Computed values

RaZn3O4 (space group P2/c) was studied in r²SCAN+rVV10, where its magnetic moment equals 0.0 μB per atom.